ordered Sn0.1Ge0.9 (#160) | LDA | ΔH_f: 0.0 eV per atom
V4NbN5 (#166) | PBEsol | N(E) within ~0.2 eV of E_F: 0.751 states/eV per atom
GaS (#166) | r²SCAN+D4 | c33: 41.86 GPa | c44: 12.84 GPa | isotropic Poisson ratio (VRH): 0.248
NaAsF6 (#225) | rev-vdW-DF2 (remark: doubtful) | m_h* (harmonic average over directions): 5.369 m_e
Mg2GeHfO6 (#146) | SevenNet-0+D3(BJ) (machine-learned potential) (remark: without LO-TO splitting) | highest-frequency Γ mode without LO–TO splitting: 679 cm-1
CaZrO3 (P3m1), -1% biaxial strain in the (0001) plane | LDA | minimum optical phonon frequency ω_min at the Γ point (imaginary modes negative): 173.0 cm-1 | one-third of the trace of the high-frequency dielectric tensor: 4.660 | n_∞ (orientational average): 2.159 | double refraction (n_e − n_o): -0.065 [measured: unstrained CaZrO3 (orthorhombic perovskite, Pnma): refractive index 2.06 (at 589 nm, greatest principal value)]
Pb3STe2 (#139), -2.4% uniaxial deformation along [001] | PBEsol | mean lateral strain ε_lat: 0.158 %
Si2Bi2O (#139) | PBE (remark: without LO-TO splitting) | highest-frequency Γ mode without LO–TO splitting: 892 cm-1
Sb2Te3, two-dimensional crystal | PBEsol+D3 | electron band mass: 0.10 m_e
CdCoTe2 (#8), in the CdMnTe2 lattice | PBEsol | average nearest-neighbor distance: 2.650 angstrom | average distance from the Co site to its 4 nearest neighbors: 2.646 angstrom
AuCoF3 (R-3c) | PBE+U | magnetization M: 0.6 μ_B/atom
Ca2H2ClBr (#99) | PBE | theoretical min. direct gap: 3.979 eV